Simulation summary

With r2SCAN+D3(BJ)-ATM, we obtain for the neutral Va_O defect (next to 1 Nb and 1 Sc) in barium scandium niobium oxide (Ba₄ScNb₃O₁₂) [Im3̄m, No. 229] (relative to the pure elements, supercell of 40 atoms) a formation energy E_f of 6.86 eV. Calculations on the neutral Au_Ti defect (next to 4 Au and 8 Ti) in Ti-Au-Ag compound Ti₄AuAg [P4/mmm, No. 123] (relative to the pure elements, supercell of 24 atoms) with PET-OMat-S (machine-learned potential) yield a formation energy E_f of 0.34 eV. Calculations on the neutral Ag_Pd defect in Pd-Ag compound PdAg₃ [Pmmn, No. 59] (32-atom supercell, Pd-rich conditions) with HSE (remark: doubtful: it includes the strain energy of another functional's geometry) yield a formation energy E_f of 0.57 eV. With PET-OMat-S (machine-learned potential), we obtain for the neutral Au_Ag defect in Au-Ag-Sn compound Au₂AgSn [P4/mmm, No. 123] (relative to the pure elements, supercell of 32 atoms) a formation energy E_f of 0.03 eV. Calculations on the neutral Va_Si defect (next to 3 Zn) in lanthanum gold zinc silicide (La₂AuZnSi₂) [P6̄m2, No. 187] (relative to the pure elements, supercell of 24 atoms) with GGA-PBEsol yield a formation energy E_f of 2.46 eV. With DFT-LDA, we obtain for a neutral Al vacancy (site 3 of 4) in NbMoCoAl9 [P312] (36-atom cell, from the pure elements) (remark: doubtful: it includes the strain energy of another functional's geometry) a formation energy E_f of 1.72 eV. Calculations on the neutral Va_Mo defect (site 1 of 2) in tungsten molybdenum nitride (WMo₄N₅) [P6̄m2, No. 187] (relative to the pure elements, supercell of 40 atoms) with optB86b-vdW (remark: doubtful: it includes the strain energy of another functional's geometry) yield a formation energy E_f of 0.00 eV. Calculations on a neutral B interstitial in WCr3 [P4/mmm] (32-atom cell, W-rich) with SevenNet-0 (machine-learned potential) yield a formation energy E_f of -0.24 eV. With HSE, we obtain for the neutral Va_Pt defect in Ti₃Pt₂PdZn₂Al [Amm2, No. 38] (relative to the pure elements, supercell of 27 atoms) (remark: doubtful: it includes the strain energy of another functional's geometry) a formation energy E_f of 4.12 eV. Calculations on the neutral Va_Se defect (site 7 of 8) in titanium tin platinum selenide (TiSn₂PtSe₈) [P1, No. 1] (relative to the pure elements, supercell of 24 atoms) with HSE (remark: doubtful: it includes the strain energy of another functional's geometry) yield a formation energy E_f of 1.73 eV. Calculations on the neutral Ti_Al defect (8-fold site) in Ti-Co-Al compound TiCo₂Al₃ [P4/mmm, No. 123] (relative to the pure elements, supercell of 24 atoms) with r²SCAN yield a formation energy E_f of -0.04 eV. Calculations on the neutral Va_Ba defect (next to 9 Ba, 2 In and 2 Mg) in Ba-Mg-In compound Ba₆Mg₂In [Fmmm, No. 69] (relative to the pure elements, supercell of 27 atoms) with GGA-PBEsol yield a formation energy E_f of 1.55 eV. With HSE, we obtain for the neutral Sn_Si defect (site 2 of 9) in tin silicide (Sn₇Si₉) [Cm, No. 8] (48-atom supercell, Si-rich conditions) (remark: doubtful: it includes the strain energy of another functional's geometry) a formation energy E_f of -0.33 eV. Calculations on a neutral Sc vacancy (next to 2 Ge, 3 S and 1 Sc) in Sc4GeS2 [P21/m] (28-atom cell, from the pure elements) with r²SCAN yield a formation energy E_f of 2.08 eV. With r2SCAN+SOC, we obtain for the neutral Y_Ba defect in Ba-Y-Ag-Bi compound Ba₂YAg₃Bi₄ [P4̄m2, No. 115] (relative to the pure elements, supercell of 30 atoms) (remark: doubtful: it includes the strain energy of another functional's geometry) a formation energy E_f of 1.86 eV. With r²SCAN, we obtain for the neutral Va_O defect (site 5 of 5) in Al₂Ge₂O₇ [P2₁/m, No. 11] (relative to the pure elements, supercell of 44 atoms) a formation energy E_f of 4.19 eV. Calculations on the neutral Va_Zr defect (next to 1 C and 2 O) in Zr₄CO [Pnc2, No. 30] (relative to the pure elements, supercell of 24 atoms) with AM05 (remark: doubtful: it includes the strain energy of another functional's geometry) yield a formation energy E_f of 3.52 eV. Calculations on the neutral Ru_Al defect (next to 6 Al and 8 Ru) in Ru-Pd-Al compound Ru₃PdAl₄ [Pmmm, No. 47] (relative to the pure elements, supercell of 32 atoms) with r²SCAN yield a formation energy E_f of 2.78 eV. With GGA-PBEsol, we obtain for a neutral Te-on-Sn antisite (site 1 of 2) in PbSn2HgTe4 [P2/m] (32-atom cell, from the pure elements) a formation energy E_f of 0.69 eV. Calculations on the neutral Va_Cu defect in Ti-Ni-Cu compound TiNi₄Cu [F4̄3m, No. 216] (relative to the pure elements, supercell of 24 atoms) with LAK (remark: doubtful: it includes the strain energy of another functional's geometry) yield a formation energy E_f of 1.87 eV. Calculations on a neutral Al-on-Pt antisite in Y4PtAl3 [Pmm2] (32-atom cell, from the pure elements) with optB88-vdW (remark: doubtful: it includes the strain energy of another functional's geometry) yield a formation energy E_f of 1.78 eV. With rev-vdW-DF2, we obtain for the neutral W_Hf defect in Hf-W-Ga compound Hf₂WGa₂ [P4/mbm, No. 127] (relative to the pure elements, supercell of 30 atoms) (remark: doubtful: it includes the strain energy of another functional's geometry) a formation energy E_f of 1.24 eV. With HSE, we obtain for a neutral Sr interstitial in BaSrMg4 [F-43m] (24-atom cell, from the pure elements) (remark: doubtful: it includes the strain energy of another functional's geometry) a formation energy E_f of 2.46 eV. Calculations on a neutral O vacancy (site 2 of 3) in SnGe3O8 [C2/m] (36-atom cell, from the pure elements) with HSE yield a formation energy E_f of 4.05 eV.